Calculated properties

r²SCAN+rVV10 predicts that the etch step (*Sb)2(*SbH)GaBr → the surface without it + GaBr(g) (GaBr leaving; once the site has reacted with 1 HBr) on clean GaSb(110) slab (1.58 nm² cell) (remark: it's only for a move to another site; the saddle may be that of another motion) has a Ga–Sb separation at the saddle point (shortest of 3 bonds broken in the reaction) of 2.92 angstrom, a Ga–Sb separation at the saddle point (longest of 3 bonds broken in the reaction) of 5.09 angstrom and a lower bound on the imaginary frequency of the first-order saddle point of 83 1/cm.